Computed values

Compound  Symmetry  Case  Method  Remark  Result
beta-Si3N4  P63/m  La on Si's site  DD-RSH-CAM  this charge state isn't settled  nearest-neighbour La–N distance, charge state -1 2.28 Å; distance of the La atom from the lattice site, charge -1 2.19 Å; nearest-neighbour La–N distance, charge state -2 2.33 Å; distance of the La atom from the lattice site, charge -2 2.22 Å; nearest-neighbour La–N distance, charge state -3 2.42 Å; distance of the La atom from the lattice site, charge -3 2.30 Å
YAl3N4  Cm  La substituting for Al (La_Al), chemically ordered alloy, 2a site, 4 N neighbors, mean bond length 1.96 Å  HSE06  this charge state isn't settled  nearest-neighbour La–N distance, charge state +1 2.30 Å; distance of the La atom from the lattice site, charge +1 0.33 Å; nearest-neighbour La–N distance, charge state 0 2.31 Å; distance of the La atom from the lattice site, charge 0 0.04 Å